{"compound": "CuAlSe₂ (copper aluminium diselenide)", "space_group": "P4₂/m", "system": "(1 0 1) slab, d_slab = 8.3 Å", "method": "DFT-PBEsol", "VBM depth below vacuum [eV]": 5.74}